DFT results

At the r²SCAN level, NaAlTe2 [I4/mcm] shows an ε_elec from r2SCAN of 6.44.
At the HSE level, Ti4V7ReO28 [R3] shows a calculated min. direct gap of 1.00 eV.
At the r²SCAN level, a (0001)-oriented surface of Ba2Cu2Ga [R-3m] shows an adsorption energy of intact H2 (r²SCAN) of -0.11 eV.
At the r²SCAN level, Ta3Al [Cmcm] shows a mean surface energy of the equilibrium morphology of 2.51 J/m2, a fraction of the Wulff shape covered by the predominant {hkl} family of 30 %, a flatness of the Wulff polyhedron of 1.01, an elongation of the equilibrium morphology of 1.07, a sphericity of the equilibrium crystal shape of 0.95 and a nanoparticle formation energy (size 5 nm) of 0.151 eV/atom.
At the r²SCAN level, scheelite CeNbO4 shows a ΔHf of -3.38 eV/atom.
At the r2SCAN+U level, PbFe2O(PO4)2 [Pmc2_1] shows a calculated density of 4.87 g cm⁻³ and a decomposition energy (negative if stable) of 19 meV/atom.
According to r2SCAN+rVV10, YMg6Zr [P4/mmm] has a modulus of rigidity (G) of 29 GPa and a modulus of elasticity in tension of 72 GPa.
According to r²SCAN, Tl2CdTe2 [P2_1/c] has a net magnetization of 0.00 μB per atom.
According to r²SCAN, Ca4IrO6 [R-3c] has an elongation of the equilibrium morphology of 1.528, a flatness of the Wulff polyhedron of 1, a fraction of the Wulff shape covered by the predominant {hkl} family of 50 %, a mean surface energy of the equilibrium morphology of 1.14 J/m2, a nanoparticle formation energy (size 5 nm) of -2.479 eV/atom and a sphericity of the equilibrium crystal shape of 0.93.
At the r2SCAN+rVV10 level, the (110) surface of Sr2RuN2 [I4/mmm] shows a surface energy of 0.70 J/m2.
According to r²SCAN, Li5ReN4 [Pmmn] has a ΔHf of -0.79 eV/atom.
At the HSE level, ScTe5 [Cmcm] shows a calculated density of 5.31 g cm⁻³ and a decomposition energy (negative if stable) of 54 meV/atom.
According to r²SCAN, a (011)-oriented surface of LiGaO2 [Pna2_1] has a surface energy of 1.46 J/m2.
At the r2SCAN+rVV10 level, Ag2CdSiTe2Se2 [C2] (remark: with spin-orbit coupling) shows a decomposition energy (negative if stable) of 61 meV/atom.
According to r²SCAN, Ni2CuSi4 [R-3m] has a mean atomic volume of 13.2 Å^3/atom.
According to r2SCAN+rVV10, rock salt PbTe [Fm-3m] has a lowest antisite pair formation energy of 2.87 eV.